Calculations on a C atom (bonded to O and 2 C, and to Pt of the surface; C-O 1.34 Å, C-C 1.43 to 1.53 Å, C-surface Pt 2.24 Å) of intact adsorbed hexafluoroacetylacetone (enol) on clean Pt(111) (at a coverage of 0.94/nm²) with r2SCAN+rVV10 yield a height z (z = 0 at the top heavy atom of the adsorbate-free surface) of 2.4 Å.

Calculations on an O atom (bonded to C, and to Hf of the surface; O-C 1.19 Å, O-surface Hf 2.32 Å) of intact adsorbed CoCp(CO)2 on HfO₂(1̄11) (monoclinic, clean surface) (at a coverage of 0.76/nm²) with r2SCAN+rVV10 yield a height z (z = 0 at the top heavy atom of the adsorbate-free surface) of 0.8 Å.

With r2SCAN+rVV10, we obtain for a C atom (in C6O5W; bonded to O and W; C-O 1.18 Å, C-W 1.99 Å; one of 3 alike) of reacted W(CO)6 (split into C6O5W (on Si and Ti) and O (on Si and Ti)) on clean C54 TiSi₂(001) surface (at a coverage of 0.64/nm²) (remark: the thin slab distorts; the surface is metastable, as it has a lower form; other products may be lower) a height z (z = 0 at the top heavy atom of the adsorbate-free surface) of 2.5 Å.

With r2SCAN+rVV10, we obtain for a Cl atom (bonded to Ta; Cl-Ta 2.26 Å) of intact adsorbed TaCl5 on H-terminated Si₀.₅Ge₀.₅(100)-(2×1) (one H per dimer atom) (at a coverage of 0.82/nm²) (remark: one random arrangement of the alloy) a height z (z = 0 at the top heavy atom of the adsorbate-free surface) of 5.3 Å.